Compound & Case & Method & Remark & Segregation energy from a substitutional site in bulk Ir (negative if bound) [eV] \\
\hline
Ti at the Σ9 (114)[1-10] symmetric tilt grain boundary in fcc Ir & substituting for Ir 1.7 Å from the boundary plane, one solute atom per 1.25 nm² & r²SCAN & this method missed its lab check & -0.04 \\
Co at the Ir/β-Si3N4 coincidence phase boundary, (111) plane of Ir against (0001) plane of β-Si3N4 & on the most open Ir position, 1 solute per 1.60 nm², 25:3 surface-cell ratio, 30° in-plane rotation, Si3N4 under 3.2% and 3.2% strain & r²SCAN & not checked against measurements; an idealized interface, with no sites tried inside the Si3N4 & -0.37 \\